DFT results

Task: estimate the MACE-MPA-0 (machine-learned potential) result for trigonal NbV2S6 (P-31m) (remark: doubtful: it includes the strain energy of another functional's geometry).
Answer: energy of mixing from VS2 and NbS2 in the P-3m1 structure 17.55 meV/atom